Q: What does r2SCAN meta-GGA give for hexagonal La2O3 (P-3m1) (-4.5% biaxial strain in the (11-20) plane, other dimensions held)?
A: The electron effective mass m* is 1.24 m_0.

Q: What does DFT (PBE) give for magnesium cadmium sulfide (MgCdS₂) (R3̄m, #166)?
A: The cell volume per atom is 19 Å3/atom.

Task: estimate the PBE+D3(BJ) result for Pt₂S₂SeTe (Cm, #8).
Answer: formation energy per atom -0.4 eV atom⁻¹

Task: estimate the r2SCAN meta-GGA result for scandium platinum boride (ScPt₃B) (Pm3̄m, #221) (constrained to the ScRh₃B lattice) (remark: doubtful: the average over energy may be far from the value at the Fermi level itself, and can even change the other way).
Answer: density of states N(E) averaged over approximately E_F ± 0.2 eV 0.567 states/eV per atom

Task: estimate the HSE06@PBE result for InGaSTe (Pmn21).
Answer: calculated minimum direct energy gap 1.540 eV

Q: What does DFT (PBE) give for Al₂PSb (P4̄m2, #115)?
A: The cell volume per atom is 25 Å3/atom.

Task: estimate the DFT (PBEsol) result for a nanosheet of cadmium(II) sulfide (CdS).
Answer: ionization potential 5.2 eV

Task: estimate the DFT (PBEsol) result for gallium(III) phosphide (GaP) (R3̄m, #166).
Answer: unit-cell parameter a 3.832 Å, lattice parameter c 19.07 Å, mass density 4.136 g cm⁻³ and average nearest-neighbor distance 2.287 Å
As measured, GaP (zincblende, F-43m) has a density of 4.13 g/cm³ (300 K).